Calculated properties

1. (101) surface of α-cristobalite SiO2 with 4.9 Q³ silanols/nm², band of the Si-O stretch of OH bonded to Si (mixed with the bend of OH bonded to Si; motion of the slab's own bonds; the higher in wavenumber of 2 such; 2 modes per cell) at the reacting site after the step Hf-O-H* + SiMe3(NMe2) → Hf-O-SiMe3* + HNMe2 (earlier: HfCl4 binds at O-H and loses Cl as HCl, then H2O replaces the grafted group's Cl with OH, releasing HCl (three times)), 1.6 nm² surface cell: r2SCAN+rVV10 (remark: such values missed their lab check in r2SCAN+rVV10; the product may have lower forms) mean harmonic wavenumber weighted by IR intensity 953 cm^-1
2. amorphous ternary oxide containing indium and gallium in a mole ratio of 2 to 1, In atom (bonded to 6 O; to 7 O without the defect; 2.38 Å from the defect) at an O vacancy (charge 0; the missing O was bonded to 2 In and 2 Ga; nearest metals Ga at 1.6 Å, In at 2.1 Å, Ga at 2.2 Å, In at 2.4 Å and Ga at 3.4 Å): DFT (r2SCAN) (remark: not checked against measurements; a learned potential made the glass; the structure isn't a minimum in HSE06; with the core hole its sign may differ) initial-state ΔBE(In 1s) vs. the In mean in the defect-free film 0.50 eV, initial-state In 1s core-level binding energy shift relative to the same atom in the defect-free structure 0.23 eV
3. thermal atomic layer deposition of TiSi2 from TiF4 followed by SiH2I2 on the Si/Ti-terminated (131) surface of C54-TiSi2 (indexed with a < b < c), doses: 10 Pa for 2 s then 100 Pa for 10 s, with 5 s purges: a mean-field microkinetic model on RPBE//rev-vdW-DF2 (worse than guessing on published processes) (remark: this model missed its lab check; some by-products' volatility is assumed; no growth of TiSi2; that may be false, as this functional puts deposition too far uphill) net Si atom uptake per ALD cycle at 100 °C 0.00 atoms/nm², net Ti atom uptake per ALD cycle at 100 °C 0.00 atoms/nm², net Si atom uptake per ALD cycle at 200 °C 0.00 atoms/nm², net Ti atom uptake per ALD cycle at 200 °C 0.00 atoms/nm², net Si atom uptake per ALD cycle at 300 °C 0.00 atoms/nm², net Ti atom uptake per ALD cycle at 300 °C 0.00 atoms/nm²
4. GaN, B on the Ga site paired with Be on the Ga site, N↑ − N↓ equivalent to 1 μB at q = 0 and 0 μB at q = -1: HISS (remark: the pair isn't bound at some charges; from an extrapolated curve; such values missed their lab check) Franck–Condon relaxation energy in charge state 0 after a vertical transition from charge state -1 1.48 eV, Huang–Rhys S of the final charge state 0 after a vertical transition at the geometry of charge state -1 33